Calculated properties

crystal; space group; theory; remark; result
CoPtAgAl; F-43m; r²SCAN; -; "mean Fermi speed 7.587 10⁵ m/s; spin polarization near the Fermi level -30.46 %"
Ag3 Zn1; Pm-3m, no. 221; GGA-PBE; -; mean Fermi speed 11.85 10⁵ m/s
CsCl-type IrAl; -; GGA-PBE; -; mean Fermi speed 4.662 10⁵ m/s
NbVAsP; Imm2; GGA-PBE; doubtful; mean Fermi speed 2.526 10⁵ m/s